First-principles data

monoclinic Y2O3 (C2/m), N substituting for O (site 5 of 5), 1 in 18 / DFT (PBE) / net spin magnetic moment per cell: 1 Bohr magnetons / highest spin magnetic moment among all atomic sites: 0.654 Bohr magnetons
ordered Ge1.5Si1.5N4 (#6), carbon on the nitrogen site (CN) (site 1 of 8), 12.5% C / PBE+D3 (remark: doubtful) / net spin magnetic moment per cell: 0.111 Bohr magnetons / highest spin magnetic moment among all atomic sites: 0.071 Bohr magnetons